Calculated properties

* ThCr2Si2-type Co₂P₂Sr (space group I4/mmm, No. 139): TPSS (remark: doubtful: it includes the strain energy of another functional's geometry) formation enthalpy -0.82 eV atom⁻¹
* In2GaAlSb2As2 (space group P1), 2 + 2 superlattice: PET-OMat-S (machine-learned potential) formation enthalpy -0.19 eV atom⁻¹
* ordered NiSb₀.₂₅P₀.₂₅As₀.₅ (space group Pmm2, No. 25), periodic 2/2 multilayer: DFT-PBE (remark: doubtful: it includes the strain energy of another functional's geometry) formation enthalpy -0.27 eV atom⁻¹
* LiCuClBr (space group Pm), 1 + 1 superlattice: DFT (LDA) formation enthalpy -1.21 eV atom⁻¹
* AlAsGaN (space group Pmm2, No. 25): PBE+D3 (remark: doubtful: it includes the strain energy of another functional's geometry) formation enthalpy -0.35 eV atom⁻¹
* Ru4CuNi (space group P-3m1), 2 + 2 superlattice: PET-OMat-S (machine-learned potential) formation enthalpy 0.17 eV atom⁻¹
* PtNiGe2 (space group Pmn21): PET-OMat-S (machine-learned potential) formation enthalpy -0.36 eV atom⁻¹
* Co₂CuNiPt₂ (space group Pmm2, No. 25), periodic 1/1 multilayer: DFT (LDA) (remark: doubtful: it includes the strain energy of another functional's geometry) formation enthalpy -0.03 eV atom⁻¹
* CSn (space group P6₃mc, No. 186): SevenNet-0 (machine-learned potential) formation enthalpy 0.74 eV atom⁻¹
* ordered Al₂Sb₀.₅As₀.₅Bi (space group P4̄m2, No. 115), periodic 1/1 multilayer: MACE-MPA-0 (machine-learned potential) formation enthalpy -0.08 eV atom⁻¹
* WSiGe (space group P4/mmm), 1 + 1 superlattice: SevenNet-0 (machine-learned potential) formation enthalpy -0.17 eV atom⁻¹
* SnGeSi2O8 (space group Pm), 2 + 2 superlattice: DFT-PBEsol formation enthalpy -2.15 eV atom⁻¹
* Cd4S2TeSe (space group P-4m2), 1 + 1 superlattice: SCAN (remark: doubtful: it includes the strain energy of another functional's geometry) formation enthalpy -0.65 eV atom⁻¹
* AsCdMg₂P (space group Pmm2, No. 25), periodic 3/3 multilayer: DFT-PBEsol formation enthalpy -0.36 eV atom⁻¹
* ordered Ga₀.₅In₀.₅As₀.₅Sb₀.₅ (space group R3m, No. 160): PET-OMAD-S (machine-learned potential) formation enthalpy -0.17 eV atom⁻¹
* S₄SiTi (space group Cmmm, No. 65): LAK (remark: doubtful: it includes the strain energy of another functional's geometry) formation enthalpy -0.85 eV atom⁻¹
* ordered Hf₀.₂₅Zr₀.₂₅Ti₀.₅Si (space group P1̄, No. 2), periodic 2/2 multilayer: PET-OMat-S (machine-learned potential) formation enthalpy -0.80 eV atom⁻¹
* GePdPtSi (space group Pm, No. 6), periodic 1/1 multilayer: rSCAN (remark: doubtful: it includes the strain energy of another functional's geometry) formation enthalpy -0.50 eV atom⁻¹
* CrFeTe₂ (space group Pmma, No. 51), periodic 1/1 multilayer: DFT-PBEsol (remark: not the ground state) formation enthalpy 0.09 eV atom⁻¹
* Na2Mg2SbAs (space group Pccm), 2 + 2 superlattice: DFT-PBEsol formation enthalpy -0.56 eV atom⁻¹
* In2GaAsPSb (space group Pm), 1 + 1 superlattice: PET-OMat-S (machine-learned potential) formation enthalpy -0.15 eV atom⁻¹
* CaLaBi (space group I4/mmm), 1 + 1 superlattice: DFT-PBEsol formation enthalpy -0.78 eV atom⁻¹
* MoS₂SeTeV (space group P3m1, No. 156), periodic 2/2 multilayer: DFT (LDA) (remark: doubtful: it includes the strain energy of another functional's geometry) formation enthalpy -0.77 eV atom⁻¹
* Nb₃Sb (space group Pm3̄n, No. 223): DFT-PBEsol (remark: doubtful: it includes the strain energy of another functional's geometry) formation enthalpy -0.29 eV atom⁻¹